First-principles data

Calculations on the (110) surface of Ti4Ga5Sn (P4/m) (13.4 Å film) with HSEsol yield a calculated energy gap of 0.00 eV.
Calculations on ordered ZnS₀.₂₅Se₀.₇₅ (112̄0) (P3m1, no. 156) (9.8 Å thick) with r2SCAN yield a calculated energy gap of 2.63 eV.
Calculations on the (110) surface of inverse Heusler Fe2CoSi (F-43m) (7.8 Å film) with HSE06 yield a calculated energy gap of 0.00 eV.
With HSE06, we obtain for AlY₄Se₂ (110) (Cmcm, no. 63) (7.6 Å thick) a calculated energy gap of 0.00 eV.
With HSE06, we obtain for beryllium hydride (110) (I4̄2d, no. 122) (11.1 Å thick) a calculated energy gap of 5.31 eV.
With HSE12s, we obtain for ZnCsAs (010) (C2/m, no. 12) (8.3 Å thick) a calculated energy gap of 1.40 eV.
With HISS+SOC, we obtain for Au₃Zr (100) (Pmmn, no. 59) (7.2 Å thick) a calculated energy gap of 0.00 eV.
Calculations on Ti2HfIr2CoAl2 (P-4m2) with HSE06 yield a calculated energy gap of 0.00 eV.
With HSE06, we obtain for Cu₂Ti (101̄0) (P6₃/mmc, no. 194) (8.3 Å thick) a calculated energy gap of 0.00 eV.
Calculations on the (11-20) surface of SrCa2Mg2Ga2 (R-3m) (4.8 Å film) with HSE06 yield a calculated energy gap of 0.00 eV.
With rev-vdW-DF2, we obtain for a (110) thin film of Ir₂WTi₃ (t_film ≈ 9 Å, surface ∥ parent {110}_cubic) a calculated energy gap of 0.00 eV.
With HSE06, we obtain for AlAgSc (P6̄2c, no. 190) a calculated energy gap of 0.00 eV.
With HSE06, we obtain for Rb2PtC6N6 (P-31m) a calculated energy gap of 7.29 eV.
Calculations on ZrSc₄N₄ (100) (I4/m, no. 87) (10.7 Å thick) with HSE06 yield a calculated energy gap of 0.00 eV.
With PBE0, we obtain for ordered SbScSe₁.₅Te₁.₅ (Cm, no. 8) a calculated energy gap of 1.44 eV.
With evGW0@r2SCAN, we obtain for a sheet of MgI2 (P3m1) (1 layer) a calculated energy gap of 6.62 eV.
Calculations on Bi₂Mn₂Ba (100) (I4/mmm, no. 139) (4.5 Å thick) with HSE06 (remark: not the ground state) yield a calculated energy gap of 0.00 eV.
Calculations on the (100) surface of Sb4SeTe5 (Imm2) (8.7 Å film) with WC yield a calculated energy gap of 0.00 eV.
Calculations on Li₂Ba₂SbBi (112̄0) (P6̄m2, no. 187) (7.4 Å thick) with LDA (remark: doubtful: the gap is so narrow that the bands may be crossed or inverted) yield a calculated energy gap of 0.10 eV.
With HSE06, we obtain for Bi₂Pd₅Sr (001) (Immm, no. 71) (17.2 Å thick) a calculated energy gap of 0.00 eV.
Calculations on SnLaSe (100) (P4/nmm, no. 129) (12.5 Å thick) with HSE06 yield a calculated energy gap of 0.00 eV.
With PBEsol, we obtain for SnRhTe (010) (P2₁/c, no. 14) (9.9 Å thick) a calculated energy gap of 0.00 eV.
Calculations on Al₄Ni₅Zr (110) (P4/mmm, no. 123) (6.1 Å thick) with N12 yield a calculated energy gap of 0.00 eV.
Calculations on MgPd2In (P4/mmm) with HSE12s yield a calculated energy gap of 0.00 eV.